Calculated properties

When the (001) facet of tetragonal Rb₂CaH₄ (rubidium calcium hydride) (I4/mmm) (d_slab = 21.9 Å) is calculated with WC (remark: doubtful: it includes the strain energy of another functional's geometry), the surface energy γ is 0.13 J m-2. We ran DFT-r2SCAN on a neutral In vacancy (site 1 of 3) in In5AlN6 (R3) (24-atom cell, from the pure elements) (remark: doubtful: it includes the strain energy of another functional's geometry) and found that its formation energy is 6.20 eV. We ran DFT-PBE on tetragonal strontium titanate (P4mm) and found that its average ε_∞ is 5.998 and its directionally averaged long-wavelength refractive index is 2.449. In experiments on SrTiO3 (Pm-3m), the electronic permittivity is 6.2 (square of refractive index) and the refractive index is 2.49 (average index, visible). When P substituting for S (site 1 of 3) in Mo2S3Se (P3m1) (1 in 12) is calculated with DFT-r2SCAN (remark: doubtful: it includes the strain energy of another functional's geometry), the substitutional energy is 1.75 eV. We ran PET-OMat-S (machine-learned potential) on the (010) facet of orthorhombic IrPtSi₂ (iridium platinum silicide) (Pmc2₁) (d_slab = 12.0 Å) and found that its surface energy γ is 2.04 J m-2. When the (010) facet of monoclinic ordered Ga₀.₇₅Al₀.₂₅P₀.₅As₀.₅ (Cm) (d_slab = 6.0 Å) is calculated with DFT-PBE, the surface energy γ is 0.72 J m-2. We ran DFT-PBE on a neutral arsenic-site vacancy in tetragonal NaZnAs (sodium zinc arsenide) (P4/nmm) (24-atom supercell, referenced to the pure elements) (remark: doubtful: it includes the strain energy of another functional's geometry) and found that its formation energy is 2.08 eV. When LiZn (Fd-3m) is calculated with rSCAN, the density of states within about 0.2 eV of the Fermi energy is 0.277 states/eV per atom and the avg. Fermi velocity v_F is 10.96 10⁵ m/s. When the (100) facet of tetragonal hafnium oxide (d_slab = 10.8 Å) is calculated with DFT (LDA), the electron affinity is 2.48 eV. Measurements on HfO2 (phase not stated) find an electron affinity of 2.5 eV. When a neutral Ge vacancy in Pt4GeSi (C2/m) (24-atom cell, from the pure elements) is calculated with DFT-PBE (remark: doubtful: it includes the strain energy of another functional's geometry), the formation energy is 1.31 eV. When cubic ordered Ta₃Sn₀.₅Si₀.₅ (Pm3̄) is calculated with DFT-PBEsol, the density of states within about 0.4 eV of the Fermi energy is 0.968 states/eV per atom. We ran DFT-PBEsol on the (111) facet of cubic Mo-Co compound MoCo₃ (Pm3̄m) (d_slab = 4.1 Å) and found that its WF is 5.11 eV. We ran DFT-PBEsol on the (010) facet of orthorhombic ScVSi₂ (scandium vanadium silicide) (Pmc2₁) (d_slab = 5.0 Å) and found that its surface energy γ is 2.00 J m-2. We ran SCAN on a neutral cobalt-site vacancy in tetragonal Co-Ni-Cu compound CoNiCu (I4mm) (27-atom supercell, referenced to the pure elements) (remark: doubtful: it includes the strain energy of another functional's geometry) and found that its formation energy is 1.34 eV. When the (110) facet of cubic BYNO (Fm3̄m) (d_slab = 5.9 Å) is calculated with DFT-r2SCAN, the electron affinity is 2.45 eV. When the (11-20) surface of wurtzite GaP (P63mc) (5.8 Å film) is calculated with DFT-PBEsol, the electron affinity is 4.63 eV. Experiment gives GaP (cubic, F-43m) an electron affinity of 4 eV. When RhCo2 (P-3m1) is calculated with RPBE (remark: doubtful: it includes the strain energy of another functional's geometry), the formation energy is 0.06 eV/atom. When monoclinic ordered BiSbS₁.₅Se₁.₅ (Cm) is calculated with DFT-r2SCAN (remark: doubtful: it includes the strain energy of another functional's geometry), the formation energy is -0.30 eV/atom. When orthorhombic Zn₄Se₃O (Amm2) is calculated with DFT-PBE, the volume is 21.4 Å^3/atom. We ran DFT-r2SCAN on titanium-site bismuth (site 1 of 2) in trigonal HfTi₂NbN₄ (hafnium titanium niobium nitride) (P3m1) (1 out of 8) and found that its density of states within about 0.4 eV of the Fermi energy is 0.394 states/eV per atom. We ran DFT-r2SCAN on a neutral Sn-on-Se antisite (site 1 of 2) in SnPb5S4Se2 (P2/m) (24-atom cell) and found that its average nearest-neighbor outward relaxation at the defect site is 0.007 angstrom and its maximum host-atom displacement is 0.120 angstrom. We ran vdW-DF-cx on a neutral tellurium-site vacancy in cubic ordered CdTe₀.₂₅Se₀.₇₅ (P4̄3m) (supercell of 32 atoms) and found that its calculated largest spacing between adjacent energy levels near the Fermi level is 1.159 eV and its calculated energy separation between the highest filled and lowest empty states is 1.159 eV. When the (100) facet of monoclinic Co-Ni-Al compound CoNiAl₂ (P2₁) (d_slab = 9.1 Å) is calculated with DFT-r2SCAN, the mean nearest-neighbour (NN) spacing is 2.368 angstrom, the extent of the slab's atomic coordinates along the surface normal is 7.545 angstrom and the shortest interatomic distance is 2.322 angstrom. When the (001) surface of CoAl4 (I4/m) (3.8 Å film) is calculated with DFT-PBEsol, the WF is 4.02 eV.